B5P3As2 [R3m, rhombohedral], neutral B self-interstitial (B_i), 40-atom supercell, elemental reference states by rev-vdW-DF2 => formation enthalpy 4.89 eV
InGaPAs [R3m, rhombohedral], neutral In-site vacancy (V_In), 28-atom supercell, elemental reference states by PBE+D3(BJ) => formation enthalpy 2.49 eV
Ga4PAs3 [Amm2, orthorhombic], neutral As-site vacancy (V_As) (site 1 of 2), referenced to the elemental phases, 48 atoms per supercell, biaxial ε_∥ = -1.5% in (001) by MS2 (remark: doubtful: it includes the strain energy of another functional's geometry) => formation enthalpy 3.02 eV
In2NS [R-3m], neutral S-on-N antisite, 28-atom cell, from the pure elements by PBE+D3 (remark: doubtful: it includes the strain energy of another functional's geometry) => formation enthalpy -1.22 eV
Ti2AlN MAX phase, neutral Al antisite on the Ti site (Al_Ti), 32-atom supercell, elemental reference states by DFT-r2SCAN => formation enthalpy 2.01 eV
Pb4S3Se [R-3m, rhombohedral], neutral Se antisite on the S site (Se_S) (site 1 of 2), 32-atom supercell, elemental reference states by DFT-PBEsol => formation enthalpy 0.06 eV
In6PAs5 [P3m1, trigonal], neutral H interstitial (H_i), 36-atom supercell, elemental reference states by r2SCAN+D4 (remark: doubtful: it includes the strain energy of another functional's geometry) => formation enthalpy 1.61 eV
In8P3As5 [Pm], neutral As vacancy (site 2 of 5), 32-atom cell, from the pure elements by DFT (LDA) (remark: doubtful: it includes the strain energy of another functional's geometry) => formation enthalpy 2.55 eV